r2SCAN meta-GGA run on tetragonal Ag₂BaIn₂ [#139] finished: wavelength of the dip in reflectivity = 580 nm, reflectance R(λ_dip) = 58 %
r2SCAN+U+rVV10 run on Cs2KCr2Cl7 [I4/mmm] finished: net magnetic moment μ = 0.67 Bohr magnetons per atom
r2SCAN+rVV10 run on monoclinic Br₆K₅Tl [#12] finished: elastic modulus c44 = 15.3 GPa, elastic modulus c55 = 15.3 GPa, elastic modulus c66 = 9.9 GPa, elastic modulus c15 = -7.7 GPa, elastic modulus c25 = 7.7 GPa, elastic modulus c35 = 0.0 GPa
r2SCAN+rVV10 run on tetragonal KMg₄Sb₃ [#123] finished: n-type DOS effective mass = 0.42 mₑ, effective DOS Nc (T = 300 K) = 6.9e+18 cm⁻³, E_CB2 − E_CB1 = 0.88 eV, effective hole mass = 0.55 mₑ, valence-band density-of-states effective mass = 1.4 mₑ, NV (300 K) = 4.2e+19 cm⁻³